- K2NaH3Cl6 (C2/m, #12): HSE06 mean K–neighbor distance (6 nearest neighbors) 3.178 Å, mean Na–neighbor distance (6 nearest neighbors) 2.880 Å